DFT results

Formula & Case & Functional & Remark & Fermi-contact term A$_{iso}$ for Ge-73, atom of highest spin density, q = 0 [MHz] \\
\hline
interstitial H in the GeO$_{2}$/Ge(111) interface region & Δz = 2.9 Å into Ge from interface 1, 1 Ge bonded in the +1 state, 1 Ge in the -1 state & hybrid DFT (HSE06) & one site in one model; this method missed its lab check & -95.5 \\